DFT results

Na<sub>2</sub>Mg<sub>2</sub>PAs (P4mm) by DFT-PBEsol → lowest zone-center optical phonon frequency (negative if imaginary) 87.72 cm-1
Ta<sub>3</sub>AlC<sub>2</sub> MAX phase by AM05 → N(E) within ~0.4 eV of E<sub>F</sub> 0.190 states/eV per atom
Li2LaS3 (P-3m1) by DFT-PBEsol → formation energy -1.38 eV/atom
Na<sub>2</sub>LaBiTeS<sub>3</sub> (Pm), +0.5% [001] uniaxial strain by GW (G0W0 from r²SCAN) → computed band gap 2.77 eV